DFT results

At the AK13 level, Fr2TlGaCl6 (space group Fm-3m) shows a mean electron effective mass of 0.50 m_e.

At the GGA-PBEsol level, In4AlGaP2As4 (space group Cm) (-0.75% biaxial strain in the (001) plane) shows a volume of 25.1 Å³/atom.

At the GGA-PBEsol level, Pd2AuGaSn (space group P3m1) (remark: without LO-TO splitting) shows a highest zone-center phonon frequency of 217 cm-1.

At the GGA-PBEsol level, SrZnInAl2 (space group Imm2) shows a phonon-limited resistivity at 300 K of 12.1 μΩ cm.

At the SG4 level, H2AlI5 (space group P1) shows a mean electronic relative permittivity of 3.315 and a long-wavelength refractive index (mean over directions) of 1.821.

According to evGW0@r2SCAN, ordered In0.5Ga0.25Al0.25Te (space group C2) has a theoretical band gap of 1.37 eV.

According to GGA-PBEsol, ZnInF6 (space group R-3) (+1.8% shear strain between [0001] and [1-100]) (remark: without LO-TO splitting) has a highest zone-center phonon frequency of 537 cm-1.

At the GGA-PBEsol level, LiInTe2 (space group P-3m1) (+0.75% uniaxial strain along [11-20]) shows a volume of 26.2 Å³/atom.